{"compound": "zinc blende BN", "method": "GGA-PBE", "hole mass (harmonic mean over directions) [m_e]": 0.517}
{"compound": "Ba4Se3S", "space_group": "Pm-3m", "method": "PBE+D3(BJ)", "hole mass (harmonic mean over directions) [m_e]": 0.425}
{"compound": "GaAl2Sb3", "space_group": "I-4m2", "method": "GLLB-SC", "hole mass (harmonic mean over directions) [m_e]": 0.161}
{"compound": "CaAlSiH", "space_group": "P3m1", "method": "GLLB-SC", "hole mass (harmonic mean over directions) [m_e]": 0.385}
{"compound": "Al2PAs", "space_group": "R3m", "method": "GGA-PBEsol", "hole mass (harmonic mean over directions) [m_e]": 0.283, "shear modulus (Hill average) [GPa]": 42.48, "Young's modulus (Hill average) [GPa]": 108.1, "elastic constant C11 [GPa]": 144.2, "elastic constant C12 [GPa]": 51.20}
{"compound": "YGaN2", "space_group": "P-4m2", "system": "-1% biaxial strain in the (001) plane", "method": "r2SCAN meta-GGA", "hole mass (harmonic mean over directions) [m_e]": 1.395, "energy relative to the unstrained cell [meV/atom]": 1.403, "mean in-plane stress, positive in tension [GPa]": -1.428}
{"compound": "zinc blende BP", "system": "+2.4% isotropic strain within the (001) plane", "method": "PBEsol+D3(BJ)", "hole mass (harmonic mean over directions) [m_e]": 0.260, "energy relative to the unstrained cell [meV/atom]": 15.29, "mean in-plane stress, positive in tension [GPa]": 8.819}
{"compound": "3C-SiC", "system": "-0.5% isotropic strain within the (001) plane", "expt.": "unstrained SiC (3C, F-43m): hole mass 0.45 m_e", "method": "r2SCAN meta-GGA", "hole mass (harmonic mean over directions) [m_e]": 0.464}
{"compound": "Cs3Bi", "space_group": "Fm-3m", "method": "PBE+D3", "remark": "doubtful: the gap is so narrow that the bands may be inverted", "hole mass (harmonic mean over directions) [m_e]": 0.668}
{"compound": "ScAlN2", "space_group": "R-3m", "system": "-1.6% isotropic strain within the (0001) plane", "method": "DFT-LDA", "hole mass (harmonic mean over directions) [m_e]": 0.487, "energy relative to the unstrained cell [meV/atom]": 9.282, "mean in-plane stress, positive in tension [GPa]": -10.10}
{"compound": "MgZnSe2", "space_group": "P3m1", "system": "-1% isotropic strain within the (0001) plane", "method": "PBEsol+D3", "hole mass (harmonic mean over directions) [m_e]": 0.368, "energy relative to the unstrained cell [meV/atom]": 1.090, "mean in-plane stress, positive in tension [GPa]": -0.947}
{"compound": "HgZn2S3", "space_group": "I-4m2", "method": "GGA-PBEsol", "hole mass (harmonic mean over directions) [m_e]": 0.249, "shear modulus (Hill average) [GPa]": 25.96, "Young's modulus (Hill average) [GPa]": 69.54, "elastic constant C11 [GPa]": 113.4, "elastic constant C12 [GPa]": 38.61}
{"compound": "NaLi3O2", "space_group": "Pn-3m", "method": "GGA-PBEsol", "remark": "doubtful", "hole mass (harmonic mean over directions) [m_e]": 1.504}
{"compound": "Na5Li3Te4", "space_group": "P-43m", "method": "PBEsol+D3(BJ)", "hole mass (harmonic mean over directions) [m_e]": 0.573, "shear modulus (Hill average) [GPa]": 11.79, "Young's modulus (Hill average) [GPa]": 30.57, "highest zone-centre vibration of the computed cell [cm⁻¹]": 305.4, "energy of mixing from Li2Te and Na2Te in the Fm-3m structure [meV/atom]": 37.92, "Poisson's ratio (Hill average)": 0.296}
{"compound": "C", "space_group": "Fd-3m", "expt.": "hole mass 1.1 m_e (diamond, single crystal, 1e+16 carriers per cm³, 300 K, type IIb, p-type, optical)", "method": "SCC-DFTB (tight binding)", "hole mass (harmonic mean over directions) [m_e]": 0.438}
{"compound": "B2AsSb", "space_group": "R3m", "method": "rSCAN", "hole mass (harmonic mean over directions) [m_e]": 0.212}
{"compound": "cubic AlP", "method": "GGA-PBEsol", "hole mass (harmonic mean over directions) [m_e]": 0.341, "shear modulus (Hill average) [GPa]": 45.79, "Young's modulus (Hill average) [GPa]": 116.9, "elastic constant C11 [GPa]": 128.0, "elastic constant C12 [GPa]": 66.39, "elastic constant C44 [GPa]": 59.70}
{"compound": "ScGaN2", "space_group": "R3m", "method": "GGA-PBEsol", "hole mass (harmonic mean over directions) [m_e]": 0.833}
{"compound": "K2PtBr4", "space_group": "P4/mmm", "system": "+1% isotropic strain within the (001) plane", "method": "r2SCAN meta-GGA", "remark": "doubtful", "hole mass (harmonic mean over directions) [m_e]": 3.749}
{"compound": "rock salt SrS", "space_group": "Fm-3m", "system": "under biaxial strain of +3.6% in the (001) plane, other dimensions fixed", "method": "GGA-PBE", "hole mass (harmonic mean over directions) [m_e]": 0.547}
{"compound": "antifluorite Li2Te", "system": "+1.2% strain applied along the [111] axis", "method": "LDA (VWN)", "hole mass (harmonic mean over directions) [m_e]": 0.453}
{"compound": "Ga2AlSb3", "space_group": "I-4m2", "method": "RPBE+D3", "hole mass (harmonic mean over directions) [m_e]": 0.088}
{"compound": "wurtzite CdSe", "space_group": "P63mc", "system": "pressure: 3 GPa", "expt.": "CdSe (P63mc) at ambient pressure: hole mass 0.6 m_e", "method": "GGA-PBEsol", "hole mass (harmonic mean over directions) [m_e]": 0.179}
{"compound": "SnSiO3", "space_group": "R-3", "method": "GGA-PBEsol", "hole mass (harmonic mean over directions) [m_e]": 0.447, "shear modulus (Hill average) [GPa]": 39.58, "Young's modulus (Hill average) [GPa]": 93.64, "elastic constant C11 [GPa]": 247.7, "elastic constant C12 [GPa]": 69.83}
{"compound": "α-Li2O", "system": "+2% isotropic strain within the (001) plane", "method": "GGA-PBEsol", "hole mass (harmonic mean over directions) [m_e]": 1.308, "energy relative to the unstrained cell [meV/atom]": 4.377, "mean in-plane stress, positive in tension [GPa]": 4.262}
{"compound": "wurtzite MgSe", "space_group": "P63mc", "system": "-1% biaxial strain in the (0001) plane", "method": "GGA-PBEsol", "hole mass (harmonic mean over directions) [m_e]": 0.540, "energy relative to the unstrained cell [meV/atom]": 1.259, "mean in-plane stress, positive in tension [GPa]": -0.753}
{"compound": "rock salt NaBr", "expt.": "shear modulus 11.6 GPa, Young's modulus 29.26 GPa (NaCl structure, polycrystal, 298 K, Voigt-Reuss-Hill average of single-crystal constants, from single-crystal elastic constants), C11 38.7 GPa (rock-salt, single crystal, 293 K), C12 10.13 GPa (single crystal, 298 K)", "method": "GGA-PBEsol", "hole mass (harmonic mean over directions) [m_e]": 0.948, "shear modulus (Hill average) [GPa]": 12.33, "Young's modulus (Hill average) [GPa]": 31.17, "elastic constant C11 [GPa]": 47.28, "elastic constant C12 [GPa]": 9.42}
{"compound": "KYTe2", "space_group": "R-3m", "system": "using the KLaTe2 cell parameters", "method": "GGA-PBEsol", "hole mass (harmonic mean over directions) [m_e]": 0.349}
{"compound": "MgZnO2", "space_group": "P-4m2", "system": "-1% isotropic strain within the (100) plane", "method": "PBE+rVV10L", "hole mass (harmonic mean over directions) [m_e]": 0.806, "energy relative to the unstrained cell [meV/atom]": 1.700, "mean in-plane stress, positive in tension [GPa]": -2.086}
{"compound": "cubic HgF2", "system": "pressure: 6 GPa", "method": "GGA-PBE", "hole mass (harmonic mean over directions) [m_e]": 2.428}
{"compound": "ZrSiC2", "space_group": "P3m1", "system": "+2.4% strain applied along the [11-20] axis", "method": "GGA-PBE", "hole mass (harmonic mean over directions) [m_e]": 0.302}
{"compound": "tetragonal GeO2", "method": "RPBE", "hole mass (harmonic mean over directions) [m_e]": 1.317}